{"formula": "MgYAuCu", "sg": "F-43m", "case": "(1 1 0) surface plane, 4.7 Å film", "xc": "hybrid DFT (HSE06)", "remark": "doubtful: it includes the strain energy of another functional's geometry", "surface energy [J/m^2]": 1.0}
{"formula": "YBiO3", "sg": "R-3", "case": "(10-11) surface, 9.8 Å film", "xc": "DFT (r2SCAN)", "surface energy [J/m^2]": 0.9}
{"formula": "ZrCuGeAs", "sg": "P4/nmm", "case": "(1 0 0) surface plane, 3.7 Å film", "xc": "r2SCAN+SOC", "remark": "doubtful: it includes the strain energy of another functional's geometry", "surface energy [J/m^2]": 1.3}
{"formula": "Rh2Pt", "sg": "Pnma", "case": "(1 0 0) surface plane, 8.1 Å film", "xc": "r2SCAN+SOC", "remark": "doubtful: it includes the strain energy of another functional's geometry", "surface energy [J/m^2]": 2.5}
{"formula": "In2NAs", "sg": "Pmc21", "case": "(110) surface, 10.1 Å film", "xc": "DFT (r2SCAN)", "surface energy [J/m^2]": 0.6}
{"formula": "Ni3Cu", "sg": "P4/mmm", "case": "(1 1 0) surface plane, 3.5 Å film", "xc": "hybrid DFT (HSE06)", "remark": "doubtful: it includes the strain energy of another functional's geometry", "surface energy [J/m^2]": 1.3}
{"formula": "AlP3", "sg": "R-3m", "case": "(10-11) surface plane, 10.2 Å film", "xc": "DFT (r2SCAN)", "surface energy [J/m^2]": 0.5}
{"formula": "Cs2UBr6", "sg": "Fm-3m", "case": "(111) surface, 6.4 Å film", "xc": "PET-OMat-S (machine-learned potential)", "surface energy [J/m^2]": 0.0}
{"formula": "Hf2Rh6C", "sg": "Fm-3m", "case": "(1 1 1) surface plane, 4.6 Å film", "xc": "PET-OMAD-S (machine-learned potential)", "surface energy [J/m^2]": 2.1}
{"formula": "MgCN2", "sg": "R-3m", "case": "(10-10) surface, 7.5 Å film", "xc": "MACE-MPA-0 (machine-learned potential)", "surface energy [J/m^2]": 1.2}
{"formula": "LaScP", "sg": "I4/mmm", "case": "(1 0 0) surface plane, 6.3 Å film", "xc": "hybrid DFT (HSE06)", "remark": "doubtful: it includes the strain energy of another functional's geometry", "surface energy [J/m^2]": 1.0}
{"formula": "dicopper tin trisulfide", "sg": "Imm2", "case": "(0 1 0) surface plane, 5.7 Å film", "xc": "r2SCAN+SOC", "surface energy [J/m^2]": 0.4}
{"formula": "Ti4TaRu5", "sg": "P4/mmm", "case": "(1 1 0) surface plane, 6.5 Å film", "xc": "DFT (PBEsol)", "surface energy [J/m^2]": 2.8}
{"formula": "K3InBr4", "sg": "I4/mmm", "case": "(1 0 0) surface plane, 16.3 Å film", "xc": "DFT (PBEsol)", "surface energy [J/m^2]": 0.1}
{"formula": "Pt7Cu5", "sg": "C2/m", "case": "(0 1 0) surface plane, 12.1 Å film", "xc": "WC", "remark": "doubtful: it includes the strain energy of another functional's geometry", "surface energy [J/m^2]": 2.5}
{"formula": "Ca2AgIn", "sg": "Fm-3m", "case": "(1 1 0) surface plane, 7.9 Å film", "xc": "DFT (PBEsol)", "surface energy [J/m^2]": 0.7}